| formula | system | functional | remark | result |
|---|---|---|---|---|
| clean m-HfO2(001) | surface Hf atom (bonded to 4 O, and to 2 F of the adsorbate; 0.8 Å below the adsorbate-free surface's top heavy atom) beside reacted WF6 (split into F5OW (with O from the slab, on Hf) and F (on Hf)), at a coverage of 0.95/nm² | PBEsol ΔSCF on r2SCAN+rVV10 geometries | its lab check passed, but had no case like this; the surface is metastable, as it has a lower form; other products may be lower; less sure for a transition metal in a compound | ΔE_B(Hf 4f7/2) relative to the substrate line 0.26 eV |
| amorphous SiO2 with a surface OH density of 4.1 nm⁻² | Hf atom (in H2HfO2; bonded to 2 O, and to 3 O of the surface) of the adsorbed product of the step O-H* + O-Hf(OH)3* → (O)2Hf(OH)2* + H2O (earlier: HfCl4 binds at O-H and loses Cl as HCl, then H2O replaces the grafted group's Cl with OH, releasing HCl (three times)), at a coverage of 0.69/nm² | HSE06 ΔSCF on r2SCAN+rVV10 geometries | not checked against measurements; one small patch, and a learned potential made the glass; the surface is metastable, as it has a lower form; the product may have lower forms; less sure for a transition metal in a compound | ΔE_B(Hf 4f7/2) relative to Hf bound to 4 Cl in HfCl4(g) -1.16 eV |
| Ru(0001) with a quarter monolayer of atomic oxygen adsorbed at hcp hollows in a (2×2) arrangement | Hf atom (in Cl3Hf; bonded to 3 Cl, and to O and Ru of the surface) of the adsorbed product of the step HfCl4 → HfCl3* + Cl*, at a coverage of 0.99/nm² | r2SCAN ΔSCF on r2SCAN+rVV10 geometries | not checked against measurements; the product may have lower forms; less sure for a transition metal in a compound | Hf 4f7/2 chemical shift from hafnium bonded to 4 Cl in the free HfCl4 molecule, vacuum-referenced by adding the adsorbate-free surface's work function -3.44 eV; initial-state (IS) shift of the Hf 4f7/2 core-electron binding energy from that of Hf attached to 4 Cl in gaseous HfCl4, corrected by adding the adsorbate-free surface's work function -0.69 eV; relaxation contribution to the Hf 4f7/2 chemical shift relative to Hf bonded to 4 Cl in the free HfCl4 molecule, after addition of the adsorbate-free substrate's work function -2.75 eV |